First-principles data

Q: What does DFT-r2SCAN give for intermetallic Cu4Al [I4/m] (face: (1 2 0), element: Al)?
A: The surface energy of the lowest termination of (120) is 1.81 J/m².